Calculated properties

α-quartz SiO2(10-10) with 7.6 vicinal silanols per nm², etch step (*O)3SiF + Cl2(g) → (*O)2SiClF + *OCl (Cl2 breaking the Si-O back bond), periodic slab with a lateral area of 1.31 nm² | HSE06-D3(BJ)//r2SCAN+rVV10 (remark: not checked against measurements; the reference surface relaxed to a lower form) | adsorption energy before reaction (negative if bound) -0.32 eV | reaction energy (from the separated reactants to the product) 2.51 eV | reaction energy (from the separated reactants to the product, at the best site found) 1.79 eV